DFT results

Formula, Case, Theory, Remark, Result
reaction Co(acac)2* → Co(CH3C(O)CHC(CH2)O)(acac)* + H* on Co/Si-terminated CoSi(100) precovered with 5.1 CH3 per nm², "1.56 nm² cell, acac: acetylacetonate", rev-vdW-DF2, this method missed its lab check on clean surfaces' barriers; any barrier to entering the layer is left out, saddle-point energy with respect to the gaseous reactant 0.24 eV
the reaction Ni(CH2CHCH2)(Cp)* → Ni(CH2CHCH)(Cp)* + H* on Si-terminated NiSi2(111) precovered with 5.2 CH2CHCH2 per nm², 1.15 nm² cell, optB88-vdW//rev-vdW-DF2, "the same calculation in rev-vdW-DF2 missed its lab check on clean surfaces' barriers; the layer has a lower arrangement that the search missed; the surface itself rearranges; counts from the reactant's rearranged layer; the top may be too high, as its layer is in a higher form than the reactant's; the search may have missed a lower arrangement of the layer", saddle-point energy with respect to the gaseous reactant 1.23 eV
the reaction HCOOH* → COOH* + H* on Ru(0001) precovered with 1.3 (Cp) per nm², 1.59 nm² cell, rev-vdW-DF2, this method missed its lab check on clean surfaces' barriers; any barrier to entering the layer is left out, saddle-point energy with respect to the gaseous reactant -0.57 eV
NbBr₅* → NbBr₄* + Br* on Si-terminated NbSi₂(101̄2) with 13.7 Si/nm² preadsorbed, 1.53 nm² cell, RPBE//rev-vdW-DF2, "the layer has a lower arrangement that the search missed; the barrier may be too high, as the path starts above the reactants' lowest state; the surface itself rearranges", saddle-point energy with respect to the gaseous reactant 0.25 eV
the reaction SiH3CH3* → CH3* + SiH3* on Si-terminated TaSi2(10-12) precovered with 15.7 F per nm², 1.53 nm² cell, optB88-vdW//rev-vdW-DF2, "the same calculation in rev-vdW-DF2 missed its lab check on clean surfaces' barriers; the layer has a lower arrangement that the search missed; the barrier may be too high, as the path starts above the reactants' lowest state; the surface itself rearranges; counts from the reactant's rearranged layer; the top may be too high, as its layer is in a higher form than the reactant's; the search may have missed a lower arrangement of the layer; may include a further rebuilding of the surface", saddle-point energy with respect to the gaseous reactant 1.25 eV
reaction SiH3N(CH3)2* → N(CH3)2* + SiH3* on Si-terminated CoSi2(111) precovered with 3.4 acac per nm², "1.49 nm² cell, acac: acetylacetonate", r2SCAN+rVV10//rev-vdW-DF2, "the same calculation in rev-vdW-DF2 missed its lab check on clean surfaces' barriers; the layer has a lower arrangement that the search missed; the surface itself rearranges; counts from the reactant's rearranged layer; the top may be too high, as its layer is in a higher form than the reactant's", saddle-point energy with respect to the gaseous reactant 1.26 eV
decomposition of surface-bound CH₃CH(CH₃)OH to surface-bound CH₃CH(CH₃)O and H on Mo(110) with 1.8 coadsorbed CH₂CHCHCH₂ per nm², 1.12 nm² cell, r2SCAN+rVV10//rev-vdW-DF2, the same calculation in rev-vdW-DF2 missed its lab check on clean surfaces' barriers; the layer has a lower arrangement that the search missed; any barrier to entering the layer is left out, saddle-point energy with respect to the gaseous reactant -0.63 eV
reaction Rh(acac)(CO)₂* → Rh(CO)₂* + acac* on Rh(111) precovered with 6.4 CH₃ per nm², "1.57 nm² cell, acac: acetylacetonate", optB88-vdW//rev-vdW-DF2, the same calculation in rev-vdW-DF2 missed its lab check on clean surfaces' barriers; any barrier to entering the layer is left out; DFT didn't follow the whole path, saddle-point energy with respect to the gaseous reactant 0.12 eV
the reaction Al(N(CH3)2)3* → Al(N(CH3)2)2* + N(CH3)2* on Al-terminated RuAl(100) precovered with 11.2 F per nm², 1.61 nm² cell, RPBE//rev-vdW-DF2, "the barrier may be too high, as the path starts above the reactants' lowest state; the layer rearranges into a higher form than its reference, and a lower one may exist; the search may have missed a lower arrangement of the layer; any barrier to entering the layer is left out", saddle-point energy with respect to the gaseous reactant -0.25 eV
the reaction (CH3)2NNH2* → CH3N(CH2)NH2* + H* on Ir(111) precovered with 2.5 Me-amd per nm², "1.61 nm² cell, Me-amd: N,N'-dimethylacetamidinate", RPBE//rev-vdW-DF2, any barrier to entering the layer is left out, saddle-point energy with respect to the gaseous reactant 1.65 eV
reaction Ti(N(CH3)2)2Cl2* → Ti(N(CH3)2)2Cl* + Cl* on Si-terminated C54-TiSi2(111) precovered with 8.8 Cl per nm², 1.36 nm² cell, optB88-vdW//rev-vdW-DF2, "the same calculation in rev-vdW-DF2 missed its lab check on clean surfaces' barriers; the barrier may be too high, as the path starts above the reactants' lowest state; the saddle has no imaginary mode on a rigid slab; the surface itself rearranges; counts from the reactant's rearranged layer; the top may be too high, as its layer is in a higher form than the reactant's; the search may have missed a lower arrangement of the layer; may include a further rebuilding of the surface", saddle-point energy with respect to the gaseous reactant 1.07 eV
reaction Cu(P(CH3)3)(Cp)* → Cu(cyclo[CCHCHCHCH])(P(CH3)3)* + H* on Al-terminated θ-CuAl2(001) precovered with 16.4 H per nm², 1.83 nm² cell, RPBE//rev-vdW-DF2, "the surface itself rearranges; the layer rearranges into a higher form than its reference, and a lower one may exist; may include a further rebuilding of the surface", "saddle-point energy with respect to the gaseous reactant 2.47 eV; coverage-induced shift of the transition-state energy from its clean-surface value, both relative to the gas phase 1.95 eV"
"AlCl₃* → AlCl₂* + Cl* step on Al/Ni-terminated NiAl(110) carrying 3.0 preadsorbed N,N'-dimethylacetamidinate (Me-amd) ligands per nm²", "1.64 nm² cell, Me-amd: N,N'-dimethylacetamidinate", r2SCAN+rVV10//rev-vdW-DF2, the same calculation in rev-vdW-DF2 missed its lab check on clean surfaces' barriers; any barrier to entering the layer is left out, saddle-point energy with respect to the gaseous reactant -1.22 eV
HI* → H* + I* step on Si-terminated Mo₃Si(110) carrying a preadsorbed iodine density of 6.7 per nm², 1.35 nm² cell, r2SCAN+rVV10//rev-vdW-DF2, the same calculation in rev-vdW-DF2 missed its lab check on clean surfaces' barriers; any barrier to entering the layer is left out, saddle-point energy with respect to the gaseous reactant 0.22 eV
"SiHCl₃* → SiCl₃* + H* on Si-terminated RhSi(011) (MnP type, b < a < c) with 10.1 F nm⁻² preadsorbed", 1.58 nm² cell, optB88-vdW//rev-vdW-DF2, "the same calculation in rev-vdW-DF2 missed its lab check on clean surfaces' barriers; the layer has a lower arrangement that the search missed; the surface itself rearranges; counts from the reactant's rearranged layer; the top may be too high, as its layer is in a higher form than the reactant's; may include a further rebuilding of the surface; any barrier to entering the layer is left out", saddle-point energy with respect to the gaseous reactant 0.19 eV
reaction Sc(N(CH3)2)3* → Sc(N(CH3)2)2* + N(CH3)2* on Al/Sc-terminated Al3Sc(111) precovered with 3.4 N(CH3)2 per nm², 2.03 nm² cell, r2SCAN+rVV10//rev-vdW-DF2, "the same calculation in rev-vdW-DF2 missed its lab check on clean surfaces' barriers; the layer rearranges into a higher form than its reference, and a lower one may exist", "saddle-point energy with respect to the gaseous reactant -0.20 eV; coverage-induced shift of the transition-state energy from its clean-surface value, both relative to the gas phase 1.99 eV"